First-principles data

Compound & Space group & Functional & Calculated separation of the self-trapped hole level from the CBM (any SOC correction included in the gap) [eV] \\
\hline
titanium(IV) carbonate (Ti(CO₃)₂) & No. 205 & derived from HSE06, and from the study of self-trapping (r2SCAN+rVV10, with the carrier's self-interaction removed), with any spin-orbit correction & 2.18 \\
GaAl2N3 & Cm & derived from HSE06, and from the study of self-trapping (r2SCAN, with the carrier's self-interaction removed), with any spin-orbit correction & 4.03 \\